First-principles data

1. an Al vacancy near the interface of Al2O3 on Al0.25Ga0.75N(0001), 0.8 Å into the Al0.25Ga0.75N from interface 1, the Ga face, (0001), of Al0.25Ga0.75N against Al2O3, at a site bonded to 3 N + 1 O: r2SCAN (remark: one site in one model; a metastable level in HSE06; a broken-symmetry spin state; the same calculation in HSE06 missed its lab check) 0/-1 trap level above the Al₀.₂₅Ga₀.₇₅N valence band edge 0.56 eV